1. α-quartz SiO2 (P3221), Hf on Si's site next to interstitial Li, charge 0, spin 1/2, about C2 symmetry, nucleus: O with 2 Si at 1.62 to 1.63 Å, 3.49 Å from the atom with the most spin, mean of 2 alike: HSE06 (remark: this charge is never the stable one) site-projected net spin of p character (PAW sphere) 0.003 electrons
2. orthorhombic HfO2 (Pca21), carbon dopant on an oxygen site paired with a titanium dopant on a hafnium site, charge +1, spin 1/2, on the O site with 3 Hf at a mean 2.10 Å, about C1 symmetry, nucleus: O with 3 Hf at 2.12 to 2.22 Å and 1 Ti at 2.19 Å, 2.91 Å from the atom with the most spin: DD-PBE0 on HSE06 geometries (remark: this charge is never the stable one; the electron may be partly the host's own) a_iso(¹⁷O) -7.34 MHz, uniaxial hyperfine constant b of the oxygen-17 nucleus (A∥ = a + 2b) -2.20 MHz, ¹⁷O C_Q -1.60 MHz, Voronoi atomic spin population ρ 0.017 electrons